crystal & space group & case & theory & remark & average electron effective mass [mₑ] & observed \\
\hline
monoclinic YSc₄GaN₆ & Cm, #8 & at the lattice parameters of YSc₄InN₆ & PBEsol & doubtful: the gap is so narrow that the bands may be inverted & 0.23 & - \\
trigonal ordered W₀.₅Mo₀.₅Te₂ & P3̄m1, #164 & +1.6% (0001) biaxial strain & PBEsol & doubtful & 0.78 & - \\
chalcopyrite ZnSiAs2 & I-42d & - & PBEsol & - & 0.34 & - \\
tetragonal ordered Ge₀.₅Si₀.₅O₂ & I4̄, #82 & - & PBE & - & 0.56 & - \\
ZrSi2O6 & C222 & - & PBE & - & 0.64 & - \\
orthorhombic ZnPtO₃ & Cmcm, #63 & 6 GPa & PBE & - & 0.95 & - \\
cubic CdS & F4̄3m, #216 & - & r2SCAN & - & 0.15 & CdS (P63mc): electron mass 0.2 m_e (at Γ) \\
orthorhombic Ca₂SnO₄ & Pbam, #55 & at the lattice parameters of Ca₂PbO₄ & r2SCAN & - & 0.37 & - \\
W4S3Se5 & Cm & - & GFN1-xTB (tight binding) & doubtful & 0.61 & - \\
cubic Cs₂AgBiBr₆ & - & -1.5% uniaxial deformation along [111] & GLLB-SC & doubtful & 0.30 & - \\
monoclinic Ta₃SbO₁₀ & Pm, #6 & +1.6% uniaxial deformation along [100] & TPSS & - & 1.29 & - \\
SnSiO4 & P-421m & - & LAK & - & 0.31 & - \\